At the r2SCAN meta-GGA level, the (110) surface of CaAg in Cmcm (ending in Ca over Ag) shows a work function of 2.6 eV.
At the r2SCAN meta-GGA level, a (0001)-oriented MnFe$_6$Ga surface in P$\bar{6}$m2, #187 (outermost layer MnFe$_3$, subsurface Fe$_3$Ga) shows a work function of 4.7 eV.
At the r2SCAN+rVV10 level, the (100) surface of Sc5Bi4Te in I4/m (ending in ScBi over ScBi, ScBi and ScBi) shows a work function of 4.0 eV.
According to r2SCAN meta-GGA, the (10-10) surface of ScCuSi in P-62m (ending in Cu over Si) has a work function of 4.4 eV.
According to r2SCAN meta-GGA, a (102)-oriented TiFeSi surface in Amm2, #38 (outermost layer FeSi, subsurface Ti) has a work function of 4.5 eV.
At the r2SCAN meta-GGA level, a (111)-oriented Cu$_3$Si surface in Pm$\bar{3}$m, #221 (outermost layer Cu$_3$Si, subsurface Cu$_3$Si) shows a work function of 4.9 eV.
According to r2SCAN meta-GGA, the (101) surface of Ti2CrPt in P4/mmm (ending in half a plane of Cr over Ti) has a work function of 3.8 eV.
According to r2SCAN meta-GGA, a (001)-oriented ScNiRu surface in Imma, #74 (outermost layer 2 Ni, subsurface Sc) has a work function of 4.2 eV.
According to r2SCAN meta-GGA, the (112) surface of SrAg2GeSi in I4mm (ending in Si over SrAg2) has a work function of 4.0 eV.
According to r2SCAN meta-GGA, a (10$\bar{1}$1)-oriented SnMo$_6$Se$_8$ Chevrel phase surface (outermost layer half a layer of Sn, subsurface Se) has a work function of 4.7 eV.
According to r2SCAN meta-GGA, a (110)-oriented CrB-type ScGa surface (outermost layer Ga, subsurface Sc) has a work function of 3.8 eV.
At the r2SCAN meta-GGA level, a (0001)-oriented V$_2$PdC surface in R$\bar{3}$m, #166 (outermost layer V, subsurface C) shows a work function of 4.7 eV.
At the r2SCAN meta-GGA level, a (20$\bar{1}$)-oriented La$_3$Co$_2$Ga$_3$ surface in C2/m, #12 (outermost layer La, subsurface LaGa) shows a work function of 2.3 eV.
According to r2SCAN meta-GGA, a (101)-oriented CuRhSiS$_4$ surface in Imma, #74 (outermost layer half a layer of Si, subsurface Cu) has a work function of 5.6 eV.
At the r2SCAN+rVV10 level, the (0001) surface of Zn2GaCr3Te8 in R-3m (ending in Zn over 4 Te) shows a work function of 5.7 eV.
According to r2SCAN meta-GGA, the (100) surface of Gd2Mo2C3 in C2/m (ending in Gd over Mo) has a work function of 3.6 eV.
According to r2SCAN meta-GGA, a (100)-oriented YPdGe surface in Imm2, #44 (outermost layer YPdGe, subsurface YPdGe) has a work function of 4.0 eV.
According to r2SCAN meta-GGA, the (110) surface of CuBSe2 in C2/m (ending in half a plane of Cu over B) has a work function of 5.1 eV.
According to r2SCAN meta-GGA, a (100)-oriented Nb$_4$Fe$_2$N surface in Fd$\bar{3}$m, #227 (outermost layer 4 Nb, subsurface Nb) has a work function of 3.9 eV.
According to r2SCAN meta-GGA, a (221)-oriented TiTa$_3$N$_4$ surface in Pm$\bar{3}$m, #221 (outermost layer Ta$_2$N$_2$, subsurface TiTaN$_2$) has a work function of 4.7 eV.
At the r2SCAN meta-GGA level, a (130)-oriented Fe$_5$Co surface in Cmmm, #65 (outermost layer Fe$_2$Co, subsurface 3 Fe) shows a work function of 3.8 eV.
At the r2SCAN meta-GGA level, a (011)-oriented Sc$_6$Pd$_5$Ge surface in Immm, #71 (outermost layer Pd, subsurface Sc, Pd, Sc, Pd, Sc, Pd, Sc and Pd) shows a work function of 3.6 eV.
According to r2SCAN meta-GGA, a (103)-oriented Ba$_3$ZrRuO$_7$ surface in I4mm, #107 (outermost layer half a layer of O, subsurface Ba) has a work function of 2.6 eV.
At the r2SCAN+rVV10 level, a (111)-oriented rocksalt AmSb surface (outermost layer half a layer of Sb, subsurface Am) shows a work function of 4.8 eV.
At the r2SCAN meta-GGA level, a (111)-oriented G-phase Hf$_6$Co$_{16}$Si$_7$ surface (outermost layer Co, subsurface 3 Co) shows a work function of 4.1 eV.
At the r2SCAN meta-GGA level, a (111)-oriented half-Heusler ScPtBi surface (outermost layer Bi, subsurface Pt) shows a work function of 4.7 eV.
At the r2SCAN meta-GGA level, a (011)-oriented IrPt$_3$Si$_4$ surface in Pm, #6 (outermost layer 2 Si, subsurface 2 Pt) shows a work function of 4.9 eV.
At the r2SCAN meta-GGA level, a (001)-oriented BaAgInGe$_2$ surface in I$\bar{4}$m2, #119 (outermost layer half a layer of Ba, subsurface Ge) shows a work function of 2.3 eV.
At the r2SCAN meta-GGA level, Al₈Fe₄Ho(1 0 1) surface in I4/mmm, No. 139 (outermost layer HoFe₂Al₂, subsurface Al) shows a work function of 3.9 eV.
According to r2SCAN meta-GGA, a (001)-oriented Cu$_2$GaF$_6$ surface in Pnnm, #58 (outermost layer Cu, subsurface 2 F) has a work function of 5.3 eV.
According to r2SCAN meta-GGA, a (103)-oriented Y$_2$FeCoSi$_2$ surface in P$\bar{4}$m2, #115 (outermost layer Si, subsurface Y (out of YFe), Co and Si) has a work function of 3.2 eV.
At the r2SCAN meta-GGA level, the (0001) surface of NbCrSi in P-62m (ending in Cr3Si2 over Nb3Si) shows a work function of 4.4 eV.